Simulation summary

We ran PBEsol on Ca4O3 (P-43m) and found that its volume per atom is 20.8 A^3/atom.
When B3N2P (I-4m2) is calculated with LDA (remark: doubtful), the direction-averaged hole mass mh (harmonic mean) is 0.287 m0.